Q: What does r2SCAN+D3(BJ) give for a sheet of AlSe (C2/m) (2 layers)?
A: The electron affinity (EA) is 3.42 eV.

Q: What does PBE+D3 give for a (001)-oriented monoclinic ordered Ge₀.₅Si₀.₅O₂ surface (P2₁, no. 4) (21.4 Å thick layer)?
A: The electron affinity (EA) is 5.53 eV.